Computed values

Formula  Symmetry  Functional  K [GPa]  Modulus of rigidity (G) [GPa]  Elastic modulus [GPa]
BiPd2Te  P-6m2  r2SCAN+rVV10  109  27  76